First-principles data

DFT-LDA run on CaSnTi2O6 [P4/mmm] (remark: doubtful) finished: direction-averaged hole mass m_h (harmonic mean) = 0.795 mₑ
DFT-LDA run on Al3P2As [Imm2] finished: direction-averaged hole mass m_h (harmonic mean) = 0.341 mₑ, isotropic shear modulus μ (Hill approximation) = 47.07 GPa, Hill-averaged Young's modulus = 118.9 GPa, ν_VRH = 0.263, estimated Vickers hardness (empirical correlation) = 7.108 GPa
GGA-PBEsol run on Al3GaIn2N6 [Cm], -0.75% (001) biaxial strain finished: direction-averaged hole mass m_h (harmonic mean) = 1.281 mₑ, total energy per atom referenced to zero strain = 1.396 meV/atom, average of the two in-plane principal stresses (tension taken as positive) = -2.354 GPa
GGA-PBEsol run on HfSiC2 [P3m1] finished: direction-averaged hole mass m_h (harmonic mean) = 0.772 mₑ, isotropic shear modulus μ (Hill approximation) = 35.03 GPa, Hill-averaged Young's modulus = 98.55 GPa, elastic stiffness constant C11 = 297.6 GPa, elastic stiffness constant C12 = 102.8 GPa
r²SCAN run on Sc2YLuO6 [Pm] finished: direction-averaged hole mass m_h (harmonic mean) = 0.956 mₑ
r2SCAN+D3(BJ) run on PbCsI3 [Pm-3m], with the lattice vectors of CsPbBr3 finished: direction-averaged hole mass m_h (harmonic mean) = 0.056 mₑ
GGA-PBE run on Ge2N2O [Cmc21], +0.5% (001) biaxial strain finished: direction-averaged hole mass m_h (harmonic mean) = 1.579 mₑ, total energy per atom referenced to zero strain = 0.424 meV/atom, average of the two in-plane principal stresses (tension taken as positive) = 0.944 GPa
GGA-PBEsol run on tetragonal TiBaO3 (remark: doubtful) finished: direction-averaged hole mass m_h (harmonic mean) = 1.252 mₑ
rev-vdW-DF2 run on GeBr4 [P-43m], +1.5% (001) biaxial strain (remark: doubtful) finished: direction-averaged hole mass m_h (harmonic mean) = 2.472 mₑ
r²SCAN run on Sr2HfPbO6 [Fm-3m] finished: direction-averaged hole mass m_h (harmonic mean) = 1.280 mₑ, isotropic shear modulus μ (Hill approximation) = 80.81 GPa, Hill-averaged Young's modulus = 206.2 GPa, elastic stiffness constant C11 = 293.4 GPa, elastic stiffness constant C12 = 83.01 GPa
GGA-PBEsol run on InLiCs2Cl6 [R-3m], -1.6% (0001) biaxial strain finished: direction-averaged hole mass m_h (harmonic mean) = 1.482 mₑ, total energy per atom referenced to zero strain = 2.135 meV/atom, average of the two in-plane principal stresses (tension taken as positive) = -0.729 GPa
optB88-vdW run on W3MoS2Se6 [Pm], +4.5% uniaxial strain along [010], other dimensions held finished: direction-averaged hole mass m_h (harmonic mean) = 0.816 mₑ, total energy per atom referenced to zero strain = 22.21 meV/atom, uniaxial stress (tension positive) = 7.226 GPa
vdW-DF2 run on InAl2Sc3N6 [Pmm2] finished: direction-averaged hole mass m_h (harmonic mean) = 0.473 mₑ
SCAN run on ferroelectric NbLiO3 [R3c], -0.75% (0001) biaxial strain finished: direction-averaged hole mass m_h (harmonic mean) = 1.859 mₑ
GGA-PBE run on Rb2Se [P63/mmc], at p = 0.5 GPa finished: direction-averaged hole mass m_h (harmonic mean) = 0.611 mₑ
DFT-LDA run on PbCsF3 [Pm-3m], with the lattice vectors of CsCaF3 finished: direction-averaged hole mass m_h (harmonic mean) = 0.202 mₑ
GGA-PBE run on TiSiO4 [Cmmm] finished: direction-averaged hole mass m_h (harmonic mean) = 1.914 mₑ
GGA-PBE run on 51R-SiC [R3m], +4.5% biaxial strain in the (0001) plane, other dimensions held finished: direction-averaged hole mass m_h (harmonic mean) = 0.511 mₑ, total energy per atom referenced to zero strain = 69.81 meV/atom, average of the two in-plane principal stresses (tension taken as positive) = 21.48 GPa [measured: unstrained SiC (6H, P63mc): hole mass 1 m_e]
MS2 run on InAl5As6 [P3m1], +1.2% shear strain between [1-100] and [11-20] finished: direction-averaged hole mass m_h (harmonic mean) = 0.299 mₑ
GLLB-SC run on As2Sb2S3Te2Se, freestanding sheet finished: direction-averaged hole mass m_h (harmonic mean) = 0.274 mₑ
GGA-PBEsol run on KN3 [P4/mmm] finished: direction-averaged hole mass m_h (harmonic mean) = 1.958 mₑ, elastic stiffness constant C11 = 39.48 GPa, elastic stiffness constant C12 = 5.55 GPa, elastic stiffness constant C13 = 10.66 GPa, elastic stiffness constant C33 = 91.07 GPa
rev-vdW-DF2 run on Sn3S4Se2 [P3m1] finished: direction-averaged hole mass m_h (harmonic mean) = 0.642 mₑ
DFT-LDA run on WSnO5 [I4mm] (remark: doubtful) finished: direction-averaged hole mass m_h (harmonic mean) = 1.566 mₑ
GGA-PBEsol run on Cs2NaAlF6 [Fm-3m] (remark: doubtful) finished: direction-averaged hole mass m_h (harmonic mean) = 4.847 mₑ